Q: What does ADP (force field) give for ZrNb3 (space group Cmmm) (+1.2% biaxial strain in the (001) plane) (remark: doubtful: it relaxed to a cell whose proportions differ from the given one's by over 8%)?
A: The V/N is 19.1 Å^3/atom.

Q: What does TPSS give for IrInAs (space group #216)?
A: The heat of formation is -0.01 eV per atom.